Simulation summary

orthorhombic CuK2NbSe4 (010) surface (Fddd), 6.7 Å slab | DFT-PBEsol | ionization potential 4.49 eV
rhombohedral Cl6CsI (11-20) surface (R-3m), 20.0 Å slab | HSEsol | ionization potential 7.71 eV
tetragonal O3SZn4 (100) surface (I-42m), 9.6 Å slab | HSE12s | ionization potential 5.04 eV
orthorhombic As2CsNaPt (100) surface (Cmcm), 6.8 Å slab | r2SCAN+D3(BJ) | ionization potential 1.54 eV
monoclinic Ga6P5Sb (010) surface (Cm), 5.9 Å slab | hybrid DFT (HSE06) | ionization potential 5.09 eV
trigonal Hf2S3Se3Zr (P31m), 2D form, thickness of 3 layers | HSE06+D3 (remark: doubtful) | ionization potential 6.42 eV
tetragonal Na4O5U (001) surface (I4/m), 4.6 Å slab | TASK | ionization potential 4.08 eV
Na2Li2PbSb2, (10-11) film, about 8 Å thick (on the ordered crystal's own axes), with Ag for the outermost Li | hybrid DFT (HSE06) | ionization potential 4.07 eV